Calculated properties

With PBE+D4, we obtain for the (010) face of monoclinic C₂KLaO₆ (Cm) (7.8 Å thick) an ionization potential (IP) of 6.36 eV.